Formula; Space group; System; Method; Remark; Result; experiment
purple gold (AuAl2); -; -; RPBE; -; cell length a 6.0996 angstrom; a = 5.995 Å (C1)
rutile TiO2 supercell (8 formula units) containing 1 oxygen vacancy and 2 Y substituting for Ti; -; lowest arrangement found, (110) film clamped to the lattice of SnO2, space group Imm2, the ideal rutile cell's axes a ≤ b; r2SCAN+rVV10; "not checked against measurements; for one orientation of the dopants"; "a-axis length 4.723 angstrom; lattice parameter b 4.723 angstrom; unit-cell edge length c 3.207 angstrom; V/Z 35.61 Å³; largest cell-angle deviation Δθ_max from 90° 5.4 degrees"; -
Al-doped, O-deficient Pca2_1 ZrO2 with Al on 6.25% of cation sites and O vacancies on 1.56% (charge-compensating) plus 3.12% (uncompensated) of the O sites; -; 0 GPa, Zr30Al2O61 quasirandom supercell, single configuration; HSE06 hybrid DFT; not checked against measurements; "cell length a 5.241 angstrom; lattice constant b 5.031 angstrom; cell parameter c 5.046 angstrom"; -
Mg-Cu compound Mg2Cu; Fddd, #70; axes labelled so that c > b > a; DFT (PBEsol); -; "cell length a 5.2218 angstrom; lattice parameter b 8.9194 angstrom; cell parameter along the c axis 18.1413 angstrom"; a = 9.07 Å (oF48, on the paper's own axes)
rubidium lanthanum niobium oxide Rb2LaNb2O7; Cmcm, #63; with a the longest axis and c the shortest; r2SCAN meta-GGA; -; "cell length a 22.425 angstrom; lattice parameter b 5.706 angstrom; cell parameter along the c axis 5.692 angstrom"; -
O-substituted wurtzite Ga0.75Sc0.25N (anion-site fraction 12.5%) with compensating cation vacancies (cation-site fraction 4.17%); -; 0 GPa, Ga34Sc12N42O6 quasirandom supercell, single configuration; r2SCAN meta-GGA; not checked against measurements; "cell length a 3.287 angstrom; cell parameter c 5.178 angstrom"; -
rs-MgO (16-f.u. supercell, 4 Mg replaced with Be); -; one quasi-random cell, (001) film clamped to the lattice of NbN, space group P1, pseudocubic axes a ≤ b; DFT (PBEsol); "not checked against measurements; the rock-salt cell is far from its ideal form"; "a-axis length 4.369 angstrom; lattice parameter b 4.375 angstrom; unit-cell edge length c 3.946 angstrom; V/Z 18.85 Å³; largest cell-angle deviation Δθ_max from 90° 1.4 degrees"; -
wurtzite-type AlN with beryllium substituted on 12.5% and germanium on 12.5% of the cation sites; -; 0 GPa, Al36Be6Ge6N48 quasirandom supercell, single configuration; DFT (PBEsol); not checked against measurements; "cell length a 3.084 angstrom; cell parameter c 4.952 angstrom"; -
perovskite SrTiO3 with 2 substitutional N_O and 1 V_O in 8 formula units; -; Pm-symmetry configuration, lowest in energy of those found, stress σ = 0, pseudocubic directions with c ≥ b ≥ a; r2SCAN+rVV10; not checked against measurements; "a-axis length 3.900 angstrom; lattice parameter b 3.910 angstrom; unit-cell edge length c 3.912 angstrom; V/Z 59.67 Å³; mean angle subtended at a shared anion by adjacent octahedral cations 172.8 degrees; largest cell-angle deviation Δθ_max from 90° 0.1 degrees"; -
Hf0.5Zr0.5O2 (polar orthorhombic Pca2₁) doped with Sc on 6.25% of the cation sublattice and charge-balanced by vacancies on 1.56% of O sites; -; (001) film, -3% biaxial strain, one Hf15Zr15Sc2O63 SQS; r2SCAN meta-GGA; not checked against measurements; "cell length a 5.099 angstrom; lattice constant b 4.899 angstrom; cell parameter c 5.191 angstrom"; -
Ba-substituted Ruddlesden-Popper Sr3Ti2O7 (2 Ba on Sr sites per 2 f.u.); -; lowest arrangement found, stress-free, space group I4/mmm, the ideal Ruddlesden-Popper cell's axes a ≤ b; r2SCAN+rVV10; not checked against measurements; "a-axis length 3.932 angstrom; lattice parameter b 3.932 angstrom; unit-cell edge length c 20.473 angstrom; V/Z 158.29 Å³; mean angle subtended at a shared anion by adjacent octahedral cations 179.6 degrees"; -
wurtzite-type GaN with calcium substituted on 16.7% and germanium on 16.7% of the cation sites; -; 0 GPa, Ga32Ca8Ge8N48 quasirandom supercell, single configuration; r2SCAN+rVV10; not checked against measurements; "cell length a 3.267 angstrom; cell parameter c 5.264 angstrom"; -